crystal  symmetry  method  remark  mixing enthalpy with respect to F4̄3m ZnTe and F4̄3m HgTe [meV/atom]
cubic ordered Zn₀.₇₅Hg₀.₂₅Te  P4̄3m  GGA-PBE  -  11.01
ZnHgTe2  P-4m2  DFT-LDA  doubtful: it includes the strain energy of another functional's geometry  13.46